Simulation summary

Compound, System, Functional, Remark, Result
Ga-Zn-O in the amorphous phase (Ga:Zn at. ratio 1:1), "Zn atom (bonded to 5 O; 2.91 Å from the defect) at an O vacancy holding one H (charge +1; as H on metal; the missing O was bonded to 2 Ga and 2 Zn; nearest metals Zn at 1.6 Å, Zn at 1.9 Å, Ga at 3.1 Å, Zn at 3.1 Å and Ga at 3.2 Å)", LAK on r2SCAN geometries, such values missed their lab check; a learned potential made the glass; includes a lasting rearrangement of the glass, ⁶⁷Zn C_Q -16.6 MHz
amorphous Ga-Zn oxide (Ga:Zn = 1:5), "Zn atom (bonded to 4 O; 2.66 Å from the defect) at interstitial H (charge -1; as a hydroxyl; nearest metals Zn at 2.2 Å, Ga at 2.3 Å, Zn at 2.5 Å, Zn at 2.6 Å and Zn at 2.7 Å)", r2SCAN, "such values missed their lab check; a learned potential made the glass; metals trap two of the electrons, and in HSE06 such forms are almost never as stable as charge +1; includes a lasting rearrangement of the glass", ⁶⁷Zn C_Q -23.0 MHz; EFG tensor asymmetry 0.60
low-density a-InGaZnO₄ model with ρ = 4.75 g·cm⁻³, "Zn atom (bonded to 3 O; 2.40 Å from the defect) at an O vacancy holding two H (charge +2; as one H on metal and a hydroxyl; the missing O was bonded to 2 In and 1 Ga; nearest metals Ga at 1.7 Å, In at 2.0 Å, In at 2.3 Å, In at 3.6 Å and Zn at 4.6 Å)", r2SCAN, such values missed their lab check; a learned potential made the glass, ⁶⁷Zn C_Q 53.6 MHz; EFG tensor asymmetry 0.26
amorphous indium gallium zinc oxide with an atomic ratio of In:Ga:Zn = 2:1:1, "Zn atom (bonded to 5 O; 3.49 Å from the defect) at interstitial H (charge -1; as H on metal; nearest metals In at 1.8 Å, Ga at 2.6 Å, Zn at 2.7 Å, Zn at 2.7 Å and In at 2.7 Å)", HSE06 on r2SCAN geometries, such values missed their lab check; a learned potential made the glass; usually not the lowest form at this charge; includes a lasting rearrangement of the glass, ⁶⁷Zn C_Q 21.9 MHz
In-Zn-O in the amorphous phase (In:Zn at. ratio 1:3), "Zn atom (bonded to 4 O at 1.89 to 2.08 Å), defect-free, quenched sample 2", r2SCAN with semicore states, such values missed their lab check; a learned potential made the glass, ⁶⁷Zn C_Q -26.2 MHz
amorphous indium gallium zinc oxide with an atomic ratio of In:Ga:Zn = 1:3:6, "Zn atom (bonded to 4 O at 1.91 to 1.98 Å), defect-free, quenched sample 1", r2SCAN, such values missed their lab check; a learned potential made the glass, ⁶⁷Zn C_Q -14.7 MHz; EFG tensor asymmetry 0.84
amorphous indium gallium zinc oxide with an atomic ratio of In:Ga:Zn = 1:3:2, "Zn atom (bonded to 5 O at 1.94 to 2.41 Å), defect-free, quenched sample 2", HSE06 on r2SCAN geometries, such values missed their lab check; a learned potential made the glass, ⁶⁷Zn C_Q 27.0 MHz
amorphous indium gallium zinc oxide with an atomic ratio of In:Ga:Zn = 1:1:4, "Zn atom (bonded to 4 O; 3.75 Å from the defect) at interstitial H (charge -1; as H on metal; nearest metals Ga at 1.5 Å, Ga at 2.3 Å, Zn at 2.5 Å, Zn at 3.0 Å and Ga at 3.1 Å)", LAK on r2SCAN geometries, such values missed their lab check; a learned potential made the glass; usually not the lowest form at this charge, ⁶⁷Zn C_Q 13.3 MHz
amorphous In-Ga-Zn oxide (In:Ga:Zn = 5:1:3), "Zn atom (bonded to 4 O; 2.81 Å from the defect) at interstitial H (charge -1; as H on metal; nearest metals Zn at 1.7 Å, Ga at 1.7 Å, Zn at 2.8 Å, Zn at 2.9 Å and Ga at 3.1 Å)", LAK on r2SCAN geometries, such values missed their lab check; a learned potential made the glass; usually not the lowest form at this charge; includes a lasting rearrangement of the glass, ⁶⁷Zn C_Q -29.0 MHz
amorphous In-Ga-Zn oxide (In:Ga:Zn = 1:1:2), "Zn atom (bonded to 4 O; 2.53 Å from the defect) at interstitial H (charge -1; as a hydroxyl; nearest metals Ga at 2.3 Å, Zn at 2.4 Å, Zn at 2.5 Å, Zn at 2.5 Å and In at 3.1 Å)", r2SCAN, "such values missed their lab check; a learned potential made the glass; it may ionize in a larger cell; metals trap two of the electrons, and in HSE06 such forms are almost never as stable as charge +1; the sign means little, as η is near 1", ⁶⁷Zn C_Q 35.2 MHz; EFG tensor asymmetry 0.95
amorphous indium gallium zinc oxide with an atomic ratio of In:Ga:Zn = 2:1:2, "Zn atom (bonded to 4 O at 1.94 to 2.08 Å) (the higher in coupling of 2 such), defect-free, quenched sample 1", HSE06 on r2SCAN geometries, such values missed their lab check; a learned potential made the glass, ⁶⁷Zn C_Q 29.0 MHz
amorphous In-Ga-Zn oxide (In:Ga:Zn = 4:2:3), "Zn atom (bonded to 3 O and 1 H; to 4 O without the defect; 1.94 Å from the defect) at an O vacancy holding two H (charge +2; as one H on metal and a hydroxyl; the missing O was bonded to 1 In, 1 Ga and 2 Zn; nearest metals Ga at 1.8 Å, Zn at 2.1 Å, In at 2.5 Å, Zn at 2.9 Å and Zn at 3.5 Å)", HSE06 on r2SCAN geometries, such values missed their lab check; a learned potential made the glass, ⁶⁷Zn C_Q -41.0 MHz
amorphous indium gallium zinc oxide with an atomic ratio of In:Ga:Zn = 10:1:1, "Zn atom (bonded to 4 O; to 5 O without the defect; 2.56 Å from the defect) at an O vacancy holding two H (charge +2; as one H on metal and a hydroxyl; the missing O was bonded to 3 In and 1 Zn; nearest metals In at 1.9 Å, In at 2.3 Å, Zn at 2.6 Å, In at 2.8 Å and In at 3.4 Å)", HSE06 on r2SCAN geometries, such values missed their lab check; a learned potential made the glass, ⁶⁷Zn C_Q 38.4 MHz
amorphous In-Zn oxide (In:Zn = 1:5), "Zn atom (bonded to 4 O; 3.66 Å from the defect) at an O vacancy (charge 0; the missing O was bonded to 1 In and 4 Zn; nearest metals Zn at 1.7 Å, Zn at 1.7 Å, In at 2.3 Å, Zn at 2.3 Å and Zn at 2.4 Å)", LAK on r2SCAN geometries, such values missed their lab check; a learned potential made the glass; it may ionize in a larger cell, ⁶⁷Zn C_Q -17.7 MHz
In-Zn-O in the amorphous phase (In:Zn at. ratio 1:1), "Zn atom (bonded to 4 O; 3.69 Å from the defect) at an O vacancy (charge 0; the missing O was bonded to 2 In and 3 Zn; nearest metals Zn at 1.7 Å, In at 2.0 Å, Zn at 2.2 Å, Zn at 2.6 Å and In at 2.6 Å)", LAK on r2SCAN geometries, such values missed their lab check; a learned potential made the glass, ⁶⁷Zn C_Q 25.0 MHz
amorphous indium gallium zinc oxide with an atomic ratio of In:Ga:Zn = 5:1:6, "Zn atom (bonded to 5 O; 2.75 Å from the defect) at interstitial H (charge +1; as a hydroxyl; nearest metals Zn at 2.6 Å, Zn at 2.6 Å, In at 2.6 Å, Zn at 2.8 Å and Zn at 2.8 Å)", r2SCAN, such values missed their lab check; a learned potential made the glass; includes a lasting rearrangement of the glass, ⁶⁷Zn C_Q 10.7 MHz; EFG tensor asymmetry 0.86
amorphous In-Zn oxide (In:Zn = 1:2), "Zn atom (bonded to 5 O; 2.75 Å from the defect) at interstitial H (charge +1; as a hydroxyl; nearest metals Zn at 2.4 Å, Zn at 2.6 Å, Zn at 2.6 Å, In at 2.7 Å and Zn at 2.8 Å)", LAK on r2SCAN geometries, such values missed their lab check; a learned potential made the glass, ⁶⁷Zn C_Q 21.9 MHz